Calculated properties

compound; symmetry; system; theory; remark; result
intermetallic Ru3Co; No. 194; (10-10)-oriented surface, film thickness 4.6 Å; DFT (PBEsol); -; calculated E_gap 0.00 eV
Y3MnAl3Ge2; P-62m; (10-10) surface, 6.0 Å film; MS0; not the ground state; "density of electronic states g(E) within roughly 0.2 eV on either side of the Fermi level 0.466 states/eV per atom; spin polarization P close to the Fermi level -40.68 %; largest local spin magnetic moment μ_spin 3.330 μB"
RbKAlF5 (rubidium potassium aluminum fluoride); No. 47; Tl_K defect, 1-in-4 replacement; HSE06 hybrid DFT; -; "calculated largest E_g near the Fermi energy 6.710 eV; calculated energy gap between occupied and unoccupied states 6.710 eV"
CrPd5P (chromium palladium phosphide); No. 123; V_P^0 defect, 28-atom simulation cell; HISS; -; "density of electronic states g(E) within roughly 0.4 eV on either side of the Fermi level 0.272 states/eV per atom; spin polarization P close to the Fermi level 0.32 %; total magnetic moment per cell 14.85 μB; largest local spin magnetic moment μ_spin 3.650 μB"
La4Zn2O (lanthanum zinc oxide); No. 139; (001)-oriented surface, film thickness 7.3 Å; HSE06 hybrid DFT; -; density of electronic states g(E) within roughly 0.2 eV on either side of the Fermi level 0.741 states/eV per atom
intermetallic PdAg5; No. 65; Ni_Pd defect, 1-in-6 replacement; r2SCAN+rVV10; -; density of electronic states g(E) within roughly 0.4 eV on either side of the Fermi level 0.298 states/eV per atom
ordered Ge1.5Si3.5C; No. 8; N_C defect (next to 2 Ge and 2 Si), 1-in-6 replacement; r2SCAN meta-GGA; -; "a-axis lattice constant 12.03 Å; b 3.667 Å; lattice parameter c 10.24 Å; mean dopant–neighbour distance over the 4 closest atoms 2.050 Å; volume change per atom 0.130 %"
intermetallic MgY4Zn2Al; No. 166; (10-10)-oriented surface, film thickness 7.3 Å; r2SCAN meta-GGA; -; surface energy γ 1.23 J/m²
Li3CuCl4 (lithium copper chloride); No. 160; Te_Cl defect (site 4 of 4), 1-in-16 replacement; SevenNet-l3i5 (machine-learned potential); -; substitution energy E_sub 2.85 eV
intermetallic Ti4Mo3; -; (10-11) thin film, approx. thickness: 11 Å, orientation: {433} (parent cubic basis), substitution: Hf for outermost Ti; r2SCAN meta-GGA; -; workfunction 3.06 eV
epsilon-tetramanganese nitride; -; In_Mn defect (12-fold site), 1-in-32 replacement; AM05; doubtful: it includes the strain energy of another functional's geometry; substitution energy E_sub -1.63 eV
Cd2HgSeTe2; No. 5; V_Hg^0 defect, 24-atom simulation cell; DFT (PBEsol); -; "mean outward NN displacement Δr around the defect -0.490 Å; maximum change in position of a host atom 0.531 Å"
Ag2ZnBr4 (silver zinc bromide); No. 111; -; PET-OMat-S+D3(BJ) (machine-learned potential); -; formation energy -0.73 eV/atom
tavorite-type LiFeSO4F; -; -; r2SCAN+rVV10; -; largest local spin magnetic moment μ_spin 3.541 μB
intermetallic Sr2PdZn3Ga4; No. 21; -; OFR2; -; density of electronic states g(E) within roughly 0.4 eV on either side of the Fermi level 0.411 states/eV per atom
Mg2Cd2S3Se; No. 123; -; AM05; -; incompressibility 75 GPa
Ca2Pt4GaSn3; P-4m2; neutral Ca vacancy, 30-atom cell; r2SCAN meta-GGA; -; "mean outward NN displacement Δr around the defect -0.008 Å; maximum change in position of a host atom 0.166 Å"
intermetallic Cr4Fe; No. 12; -; TM; doubtful: it includes the strain energy of another functional's geometry; formation energy 0.09 eV/atom
NbRhCuIn; F-43m; (110) surface, 8.9 Å film; r2SCAN+rVV10; -; calculated E_gap 0.00 eV
Bi3NbO7 (bismuth niobium oxide); No. 20; V_Nb^0 defect, 44-atom simulation cell; HSE06 hybrid DFT; -; "calculated largest E_g near the Fermi energy 1.405 eV; calculated energy gap between occupied and unoccupied states 0.000 eV; total magnetic moment per cell 1 μB; largest local spin magnetic moment μ_spin 0.201 μB"
intermetallic Hf6PdIn2; No. 189; V_In^0 defect, 27-atom simulation cell; HSE06 hybrid DFT; -; density of electronic states g(E) within roughly 0.4 eV on either side of the Fermi level 0.642 states/eV per atom
B2 iron monosilicide; -; Os_Fe defect, 3.12% Os doping; HSE06 hybrid DFT; doubtful; density of electronic states g(E) within roughly 0.4 eV on either side of the Fermi level 0.061 states/eV per atom
Bi2SeO6; No. 68; (110)-oriented surface, film thickness 8.0 Å; HISS+SOC; -; ionization potential 8.06 eV
YPSe4; No. 2; two-dimensional (2D) nanosheet, 1L; r2SCAN+D3(BJ)-ATM; -; hole effective mass m_h* harmonically averaged over directions 1.115 mₑ